First-principles data

crystal; space group; case; theory; remark; result
CuNa2P; Cmcm, no. 63; -; GW (G₀W₀@r2SCAN); -; calculated band gap 1.47 eV
Sc8PtZn2; C2/m; -; DFT-r2SCAN; -; "field gradient Vzz (Pt) -14.6 ×10²¹ V/m²; field gradient's asymmetry (Pt) 0.16"
Cs2LiLaB2O6; Pbcm, no. 57; evaluated at temperature T = 300 K; DFT-r2SCAN; -; "four phonon percent of heat carrying phonons scattering 14; tunnelling percent of conductivity 29"
RuBaO4F; P-1, no. 2; -; DFT-r2SCAN; -; "electron density of states mass 5.3 m_e; effective density of conduction states at 300 K 3.1e+20 per cm³; distance to the next conduction band of its spin 0.00 eV; hole mass 21 m_e; hole density of states mass 17 m_e; effective density of valence states at 300 K 1.7e+21 per cm³"
CrFeO4F; C2/c, no. 15; -; DFT-r2SCAN; -; "Neel temperature 109 K; slowest magnon speed 3.0 km/s"
La6RuIrAu2; P21/c; -; DFT-r2SCAN; -; "quadrupole coupling size (Ir) 201 MHz; highest NQR line (Ir) 106 MHz; field gradient Vzz (Au) -9.68 ×10²¹ V/m²; field gradient's asymmetry (Au) 0.61; quadrupole coupling size (Au) 128 MHz; highest NQR line (Au) 67.9 MHz"
P-43m Cu3TaSe4(110) on F-43m BP(110); -; -; r2SCAN+rVV10; -; "work of separation 0.77 J/m²; interface dipole 0.78 eV"
amorphous CaO on monolayer WSe2; -; -; DFT-r2SCAN; "a learned potential made the glass; this method failed its lab check"; "insulator density 2.974 g/cm³; insulator's optical permittivity 3.377"
Au3Ni2La; Imm2, no. 44; -; DFT-r2SCAN; -; field gradient's asymmetry (La) 0.35
apatite Ca5P3O12F; -; p-type conduction; r2SCAN + SOC; The holes are so heavy that they may hop rather than move in bands, which the calculation assumes; "highest power factor over relaxation time (300 K) 5.1 ×10¹⁰ W/(m K² s); highest power factor over relaxation time (600 K) 7.1 ×10¹⁰ W/(m K² s); highest power factor over relaxation time (900 K) 7.7 ×10¹⁰ W/(m K² s)"
V2CuSe2S2; F-43m, no. 216; -; DFT-r2SCAN; -; "spin wave stiffness 489 meV Å²; exchange stiffness 4.7 pJ/m"
PtSrSbO6; P312, no. 149; -; DFT-r2SCAN; -; "shear modulus 36.5 GPa; Young's modulus 98.0 GPa; universal anisotropy index 1.9"
C17H12ClN3O5; P-1, no. 2; -; r2SCAN+rVV10 shifted to the HSE06 gap; -; Abbe number 7.8
FeZnAg2F7; Imma, no. 74; -; r2SCAN + SOC; -; "orbital moments (spins along c, Fe) 0.013 μB; orbital moments (spins along b, Fe) 0.013 μB"
GaPtIrTi; I-4m2, no. 119; -; DFT-r2SCAN; -; "field gradient Vzz (Ir) -4.30 ×10²¹ V/m²; field gradient's asymmetry (Ir) 0.00"
β-Ga2O3; C2/m; vacancy of O next to a vacancy of O; DFT-HSE06; -; "net spin moment (charge +2) 0 μB; net spin moment (charge 0) 0 μB"
Bi2AuK4Cs; P63/mmc, no. 194; -; r2SCAN+rVV10; -; "field gradient Vzz (Au) -46.6 ×10²¹ V/m²; field gradient's asymmetry (Au) 0.00"
RhAuSr2O6; C2/m, no. 12; -; r2SCAN + SOC; -; orbital moments (spins along [−0.30 0 1], Rh) 0.089 μB
Co2TaZr; Amm2, no. 38; -; r2SCAN + SOC; -; orbital moments (spins along a, Zr) 0.011 μB
Sr4PS2; Cmcm, no. 63; -; r2SCAN+rVV10; -; net moment 0.00 μB/atom
In0.5Al0.3125Ga0.1875P/GaAs heterojunction on GaAs(110); -; -; HSE06 + SOC; -; electron barrier from the first layer into the second -0.300 eV
orthorhombic perovskite CaKF3; -; p-type conduction; HSE06 + SOC; The holes are so heavy that they may hop rather than move in bands, which the calculation assumes; "highest power factor over relaxation time (300 K) 13 ×10¹⁰ W/(m K² s); highest power factor over relaxation time (600 K) 14 ×10¹⁰ W/(m K² s); highest power factor over relaxation time (900 K) 14 ×10¹⁰ W/(m K² s)"
Rb4CmF10; P-1; -; DFT-r2SCAN; -; net moment 4 μB per formula unit
Sc2IrPdGa4; Amm2; -; DFT-r2SCAN; -; "field gradient Vzz (Ir) 11.9 ×10²¹ V/m²; field gradient's asymmetry (Ir) 0.13; quadrupole coupling size (Ir) 235 MHz; highest NQR line (Ir) 118 MHz"